Simulation summary

Co(0001) (clean surface), ordered monolayer of the thiol C6H5F9S (R-SH → RS* + ½ H2, R = 1H,1H,2H,2H-perfluorohexyl), coverage 3.81 molecules nm⁻², 2 per surface cell; r2SCAN+rVV10 on rev-vdW-DF2 geometries (remark: this kind of calculation missed its lab check; such changes were mostly too negative); work function change upon coating 0.30 eV
Cu(100) (clean surface), ordered monolayer of the sulfonic acid C6H6O3S (R-SO3H → RSO3* + ½ H2, R = phenyl), coverage 4.51 molecules nm⁻², 2 per surface cell; BEEF-vdW on rev-vdW-DF2 geometries (remark: this kind of calculation missed its lab check; such changes were mostly too negative); work function change upon coating -1.80 eV